SrTiO3 (Pnma), on the lattice of CaTiO3; PBEsol; mean electronic relative permittivity 6.232; long-wavelength refractive index (mean over directions) 2.496 [lab value: unstrained SrTiO3 (Pm-3m): electronic permittivity 6.1 (refractive index squared), refractive index 2.3853 (at 640 nm)]
ordered GaAs0.25P0.5Sb0.25 (I-4); PBEsol (remark: doubtful); mean electronic relative permittivity 13.46; long-wavelength refractive index (mean over directions) 3.669